Computed values

monocation [In(HCO3)(OH)(H2O)4]⁺ in water solution, octahedral, singlet, ligand bound by 1 O, protonated at O; ligand, in any protonation state: carbonate
functional: ωB97M-V/SMD//B3LYP-D4 with no outer waters
Wiberg index of the indium–oxygen bond to the ligand: 0.38
In–hydroxido Wiberg BO: 0.61
minimum In–water Wiberg bond order: 0.27
largest Wiberg index between indium and any aqua ligand: 0.30

second intermediate in the aqueous cleavage of the Si-N bond of Si(NH2)2F-NHSiH3 (a cluster model of silicon nitride) by water (helped by ethylenediamine), 3 further explicit waters, etchant at 1 mol/L, associative path; at this point: adduct
functional: B3LYP-D4/C-PCM
Si-N bond distance (bond to the leaving group): 1.761 angstrom
length of the new Si-O bond: 1.774 angstrom
angle between the newly formed bond and the leaving-group bond: 93 deg

ilmenite-type SrGeO3, stress-free
functional: HSE06 on r2SCAN+rVV10 geometries
remark: not checked against measurements; the ilmenite-type cell's phonons weren't tested
ΔE vs. perovskite: 310.1 meV per formula unit

bare rutile SnO2(110), ordered monolayer of the thiol C8H18S (R-SH → RS* + H*, R = octyl, H* on a surface anion)
functional: r2SCAN+rVV10 on rev-vdW-DF2 geometries
remark: not checked against measurements; sensitive to the slab's thickness; a small difference, which magnifies errors; at one density or more, the slab's gap closes, so charge may pass between its sides
differential reaction energy per molecule from 3.11 to 4.66 molecules/nm² (negative = favorable): -0.7 eV

amorphous In-Ga-Zn-O (In:Ga:Zn = 3:1:2), O atom (of a hydroxyl; neighbours In at 2.13 Å (which has 5 O), In at 2.16 Å (6 O); H at 0.973 Å; 0.97 Å from the defect) at interstitial H (charge +1; as a hydroxyl; nearest metals In at 2.6 Å, In at 2.7 Å, Ga at 2.9 Å, In at 3.0 Å and Ga at 3.1 Å)
functional: LAK ΔSCF on r2SCAN geometries
remark: a learned potential made the glass; without the cell's charged background, about 0.2 eV higher per unit of positive charge
core-electron binding energy shift ΔCEBE of O 1s from the O mean in the defect-free film: 1.99 eV

amorphous In-Ga-Zn-O (In:Ga:Zn = 4:2:3), Ga atom (neighbours O at 1.82, 1.84 and 1.86 Å; nearest metal Zn at 2.81 Å; 1.65 Å from the defect) with the most spin in its sphere at an O vacancy (charge +1; the missing O was bonded to 1 In, 1 Ga and 1 Zn; nearest metals Ga at 1.7 Å, In at 2.0 Å, Zn at 2.3 Å, In at 3.2 Å and Zn at 3.4 Å)
functional: LAK on r2SCAN geometries
remark: a learned potential made the glass; this form is never the stable one in HSE06
site-projected s spin magnetisation (PAW sphere): 0.059 electrons
p component of the local spin magnetization in the PAW sphere: 0.090 electrons
spin-up minus spin-down d occupation in the atom's PAW sphere: 0.008 electrons

amorphous Si3N4 surface with 4.3 NH2 nm⁻² and 4.3 NH nm⁻², reaction NH2* + Hacac → acac* + NH3 (Hacac = acetylacetone (enol)), simulation cell cross-section 1.16 nm²
functional: HSE06-D3(BJ)//r2SCAN+rVV10
remark: r2SCAN+rVV10 missed its lab check on barriers; a higher saddle may lie on the way; its edge-sharing tetrahedra may be unusually reactive; one patch of a glass that a learned potential made; the slab has a lower form
Ea from the adsorbed state: 0.87 eV
transition-state energy referenced to the reactants at infinite separation: 0.12 eV

the gas-phase ion-pair formation e⁻ + Ge(OH)(hfac) → Ge(hfac)⁺ + OH⁻ + e⁻, hfac: hexafluoroacetylacetonato
functional: r2SCAN-D4//ωB97X-D3(BJ)
remark: not checked against measurements
0 K thermochemical threshold energy: 9.32 eV

methylated a-SiO2 slab modeling SiOCH, bearing 2.8 Si-CH3 groups and 1.4 OH groups per nm², reaction O-H* + Si3H8 → O-SiH2(SiH3)* + SiH4, at a gas pressure of 10 Pa, in a 1.45 nm² simulation cell
functional: transition-state theory on HSE06-D3(BJ)//r2SCAN+rVV10
remark: r2SCAN+rVV10 missed its lab check on sticking probabilities; one patch of a glass that a learned potential made; the slab may have a lower form; with estimated vibrations
lg(r_net / s⁻¹) per site, competing pathways excluded, T = 150 °C: -14.3
lg(r_net / s⁻¹) per site, competing pathways excluded, T = 250 °C: -11.6
lg(r_net / s⁻¹) per site, competing pathways excluded, T = 350 °C: -9.8
lg(r_net / s⁻¹) per site, competing pathways excluded, T = 450 °C: -8.5

zinc-blende AlP (F-43m), cobalt-for-aluminum substitution, defect charge -1, spin magnetic moment 3 μB
functional: HSE06
isotropic on-site force constant of Co: 9.5 eV/Å²

(10-10)-oriented AlN functionalized with a single NH2 at every surface Al site and a single H at every surface N site, reaction N-AlMe(OiPr)* + NH2 → N-AlMe(OCMe2)* + NH3 (hydrogen abstraction by a radical; following N-H* + AlMe2(OiPr) → N-AlMe(OiPr)* + CH4; the grafted Al is bonded to one N and one NH2 of the surface), slab area 0.93 nm² per cell
functional: RPBE//r2SCAN+rVV10
remark: not checked against measurements
reaction energy after byproduct desorption, relative to the separated reactants: -0.88 eV
reaction energy ΔEr before product desorption, referenced to the separated reactants: -0.87 eV
energy cost of releasing the product molecule from the surface into the gas phase: -0.01 eV

thermal ALD cycle IrCl(CO)3 → purge → AlCl3 → purge → H2 → purge for IrAl on the Al/Ir-terminated (110) surface of IrAl, doses: 10 Pa for 2 s then 100 Pa for 10 s then 100 Pa for 10 s, with 5 s purges
functional: a mean-field microkinetic model on optB88-vdW//rev-vdW-DF2 (worse than guessing on published processes)
remark: this model missed its lab check; growth from the precursor alone may be false; the model has no sink for the precursor's carbon, so any that stays limits growth; saturation is unsure, as dense layers rebuild the surface; self-limited growth, off the film's composition
net GPC (Al, 100 °C): 0.00 atoms/nm²
net GPC (Ir, 100 °C): 0.39 atoms/nm²
net GPC (Al, 200 °C): 0.00 atoms/nm²
net GPC (Ir, 200 °C): 8.8 atoms/nm²
net GPC (Al, 300 °C): 0.26 atoms/nm²
net GPC (Ir, 300 °C): 11 atoms/nm²

SiMe3Cl adsorbed on fluorinated α-Al2O3(0001), with 15.3 bridging F per nm², undissociated, 0.73 molecules/nm²
functional: RPA@PBEsol//r2SCAN+rVV10
remark: not checked against measurements
adsorption energy (negative if bound): -0.21 eV

amorphous Ta2O5 surface with an OH density of 4.7 nm⁻², reaction O-H* + Ru(EtCp)2 → O-Ru(EtCp)* + EtCpH (Ru(EtCp)2 = bis(ethylcyclopentadienyl)ruthenium) at a full inhibitor layer of acetylacetone (enol) (bound by Hacac + OH* → C5H7O2* + H2O; 3.1 per nm²), less one molecule per cell,, at a gas pressure of 10 Pa, in a 1.27 nm² simulation cell
functional: transition-state theory on rev-vdW-DF2//r2SCAN+rVV10
remark: not checked against measurements; one patch of a glass that a learned potential made; the slab has a lower form; with estimated vibrations
Arrhenius desorption energy E_des of the gaseous product, T = 250 °C: 1.18 eV
log10(k_des/s⁻¹) of the gaseous product at 250 °C: 8.3

gaseous SiH3(NsBu2), name: (di-sec-butylamino)silane (DSBAS)
functional: ωB97X-D3(BJ)
Hirshfeld charge of the silicon atom: 0.32 e
stockholder (Hirshfeld) charge on each H atom attached solely to the central Si: -0.08 e
Hirshfeld charge on the di-sec-butylamido ligand: -0.05 e

GaAs, carbon-for-gallium substitution, electrically neutral, paramagnetic with 1 unpaired e⁻
functional: r2SCAN + T-matrix and Boltzmann transport
remark: this method missed its lab check; leaves out scattering by the defect's spin or reorientation; the change in the bonds probably reaches beyond the atoms calculated
defect density required to reduce the lattice thermal conductivity by 10% at 300 K: 1.4e+19 cm⁻³
defect density required to reduce the lattice thermal conductivity by 50% at 300 K: 1.8e+20 cm⁻³

zinc-blende GaP (F-43m), interstitial Ru
functional: DD-RSH-CAM
nearest-neighbour distance dNN of Ru (neighbour: Ga), charge +2: 2.55 angstrom
nearest-neighbour distance dNN of Ru (neighbour: Ga), charge +1: 2.51 angstrom
nearest-neighbour distance dNN of Ru (neighbour: Ga), charge 0: 2.48 angstrom
nearest-neighbour distance dNN of Ru (neighbour: P), charge -2: 2.36 angstrom

reaction 53/16 Mo3Si(s) + SiH3N(CH3)2(g) → 19/16 Mo5Si3(s) + 1/4 Si3N4(s) + 2 Mo2C(s) + 9/2 H2(g)
functional: r2SCAN+rVV10//rev-vdW-DF2
remark: not checked against measurements
ΔEel for the reaction: -1.33 eV
ΔG_rxn (200 °C, each gas at 1 bar): -3.76 eV
ΔG_rxn (300 °C, each gas at 1 bar): -4.12 eV
ΔG_rxn (400 °C, each gas at 1 bar): -4.48 eV

bare W(110) surface, tricarbonyl(cycloheptatriene)molybdenum adsorbed on a full inhibitor layer of (dimethylamino)trimethylsilane (bound by SiMe3(NMe2) → SiC5H14N* + ½ H2; 2.0 per nm²), simulation cell cross-section 1.48 nm²
functional: transition-state theory on r2SCAN+rVV10
remark: not checked against measurements; with estimated vibrations
Arrhenius activation energy for molecular desorption (250 °C): 0.53 eV
log₁₀ of the Arrhenius prefactor for desorption of the intact molecule, in s⁻¹, at 250 °C: 17.9
log10 of the molecular desorption rate constant in s⁻¹ at 150 °C: 11.6
log10 of the molecular desorption rate constant in s⁻¹ at 250 °C: 12.8

aqueous cleavage of the Si-Ge bond of Si(OSiH3)(GeH3)2-GeH3 (a cluster model of SiGe under its native oxide) by F⁻, plus 3 explicit H2O, etchant conc. 1 M, proceeding associatively
functional: r2SCAN-D4/SMD//B3LYP-D4
remark: this method missed its lab check; the change with temperature is unreliable; ωB97M-V's barriers for Ge and SiGe are far above those from measured etch rates
log10 of the pseudo-first-order Eyring rate constant per bond in s⁻¹ at 80 °C and 1 mol/L etchant: 1.6

5-layer stack of WSe2 in AbA BcB CaC AcA BaB stacking, site order: bottom to top, uppercase = anion
functional: HSE06 on r2SCAN+rVV10 geometries
remark: not checked against measurements
avg. ESP at layer 2 atoms minus avg. ESP at layer 1 atoms (bottom-up numbering): -37.2 mV
avg. ESP at layer 3 atoms minus avg. ESP at layer 2 atoms (bottom-up numbering): -45.4 mV
avg. ESP at layer 4 atoms minus avg. ESP at layer 3 atoms (bottom-up numbering): -0.2 mV
avg. ESP at layer 5 atoms minus avg. ESP at layer 4 atoms (bottom-up numbering): 36.6 mV

gaseous AlMe2(OiPr), name: isopropoxodimethylaluminium (DMAI)
functional: PBE0-D3(BJ)//ωB97X-D3(BJ)
remark: not checked against measurements
vertical ionisation energy (VIE): 9.31 eV
IE_ad: 8.77 eV

intermediate species in the vapor-phase ligand exchange of ZrCl4 with AlH(CH3)2 producing ZrHCl3 and Al(CH3)2Cl, singlet, with both the reactant and the product bonds
functional: ωB97X-D3(BJ)
Zr-Cl bond length (bond that breaks during the reaction): 2.64 angstrom
Zr-Cl Mayer bond order (bond broken by the reaction): 0.48
Al-H bond length (bond that breaks during the reaction): 1.67 angstrom
Al-H Mayer bond order (bond broken by the reaction): 0.51
Zr-H bond distance (bond that forms during the reaction): 2.06 angstrom
Mayer bond index of the Zr-H bond that the reaction creates: 0.43

isolated Be⁰–Mg⁰ atom pair, spin-polarized (unrestricted), lowest state found
functional: scalar-relativistic r2SCAN
⟨S^2⟩ at 2 Å separation: 2.04
⟨S^2⟩ at 2.2 Å separation: 0.49
⟨S^2⟩ at 2.4 Å separation: 0.42
⟨S^2⟩ at 2.6 Å separation: 0.34

ZrSi2 (Cmcm), stoichiometric crystal
functional: r2SCAN + transition-state theory with r2SCAN vibrations
remark: this method missed its lab check on diffusion in compounds; a lower path may exist
Ea(Df.u., ∥ a, 300 °C) for net transport of whole formula units, non-tracer: 4.74 eV
log10 Da of whole formula units (Da in cm²/s, net transport along a, not tracer) at 100 °C: -63.0
log10 Da of whole formula units (Da in cm²/s, net transport along a, not tracer) at 300 °C: -40.7
log10 Da of whole formula units (Da in cm²/s, net transport along a, not tracer) at 400 °C: -34.5
pre-exponential D0 of the net-transport diffusivity of entire formula units in the a direction (not a tracer diffusivity): 8 cm²/s
ΔV* for diffusion of whole formula units ∥ a (net transport, not tracer): 1.51 atomic volumes

reaction Ti(CH3CH(CH3)O)(NH)* → Ti(CH3CH(CH3)OH)N* on N/Ti-terminated TiN(100)
functional: optB88-vdW//rev-vdW-DF2
remark: this method puts whole depositions too far uphill
ΔE of reaction with adsorbates at infinite separation: 2.04 eV

Al3Ti (I4/mmm), vacancy-mediated gold diffusion, substitutional on the Al site, paired with V_Al
functional: PBEsol on r2SCAN geometries
remark: not checked against measurements; the host rearranges differently round the pair and the lone vacancy
solute–vacancy binding energy (positive = attractive): 0.40 eV

CH3CH(CH3)NC(CH3)NC(CH2)CH2* + O* -> CH3C(CH3)NC(CH3)NC(CH2)CH2* + OH* on Cu (111)
functional: optB88-vdW//rev-vdW-DF2
remark: not checked against measurements
ΔE of reaction with adsorbates at infinite separation: 0.12 eV

gaseous TiOBr2, name: dibromooxotitanium
functional: ωB97M-V without VV10//ωB97X-D3(BJ)
magnitude of the dipole moment: 0.54 D

amorphous HfF4 model, reaction Hf(Me2amd)* + 3 F* → Hf vacancy + HfF3(Me2amd)(g) (Me2amd = N,N'-dimethylacetamidinate) at a top Hf atom (originally bonded to 6 F), 1.39 nm^2 surface supercell
functional: ωB97M-V//r2SCAN+rVV10
remark: not checked against measurements; one site of one small amorphous model
etch product desorption energy: 3.79 eV

anatase TiO2 with 1 Ti replaced by Sn in a supercell of 8 formula units, (101) film at -2% biaxial strain, space group Cm, the ideal anatase cell's axes, single domain at 0 K and fixed strain
functional: LDA
remark: the same calculation in r2SCAN+rVV10 missed its lab check
mean static relative permittivity: 36.6
static dielectric constant perpendicular to the film: 53.5
static εr (E ∥ a): 53.2
static dielectric tensor component εbb: 34.7
static εr along c: 21.9

gaseous MoBr(CO)⁻, quintet, anion of: bromo(carbonyl)molybdenum
functional: ωB97X-D3(BJ)
Hirshfeld charge of the molybdenum atom: -0.01 e
Hirshfeld charge of the bromine atom: -0.50 e
Hirshfeld charge on the CO ligand: -0.49 e
spin population (Hirshfeld) of the molybdenum atom: 3.83
spin population (Hirshfeld) of the bromine atom: 0.09
Hirshfeld spin population on the carbonyl ligand: 0.08